| compound | system | method | remark | result |
|---|---|---|---|---|
| H₂O adsorbed on Al/Cu-terminated η2-CuAl(001) (axes b < c < a) | - | r2SCAN+rVV10//rev-vdW-DF2 | the same calculation in rev-vdW-DF2 missed its lab check on binding energies | harmonic-oscillator adsorption free energy at 10 Pa, 200 °C 0.24 eV; harmonic-oscillator adsorption free energy at 10 Pa, 300 °C 0.46 eV; harmonic-oscillator adsorption free energy at 10 Pa, 400 °C 0.68 eV |
| Ru(Me-amd)2(CO)2 adsorbed on Ru(10-15) | Me-amd: N,N'-dimethylacetamidinate | RPBE//rev-vdW-DF2 | the same calculation in rev-vdW-DF2 missed its lab check on binding energies; some starts fell apart, so it may be short-lived | harmonic-oscillator adsorption free energy at 10 Pa, 200 °C 0.12 eV |